Simulation summary

With DFT (PBE), we obtain for MoW2Ge3Si3 (space group Cm) (remark: doubtful) an electronic density of states near the Fermi level (within about 0.2 eV) of 0.153 states/eV per atom.

With DFT (PBEsol), we obtain for WMo (space group R3) an electronic density of states near the Fermi level (within about 0.2 eV) of 0.501 states/eV per atom.